DFT results

We ran r2SCAN meta-GGA on ordered MoPtS0.5Se2Te1.5 (space group Pm) and found that its density of states within about 0.4 eV of the Fermi energy is 0.455 states/eV per atom.
When ordered Ga0.5Al0.5Se0.5S0.5 (space group P3m1) is calculated with HSE06 hybrid DFT, the calculated width of the largest electronic gap close to EF is 1.964 eV and the calculated energy gap between occupied and unoccupied states is 1.964 eV.
We ran DFT-LDA on the (110) surface of Si (space group C2/m) (13.9 Å film, hydrogen-capped) and found that its ionization potential (IP) is 4.65 eV.
We ran DFT (PBEsol) on the NbW2Mo (010) surface (space group Cmm2) (6.7 Å thick film) and found that its work function φ is 4.77 eV.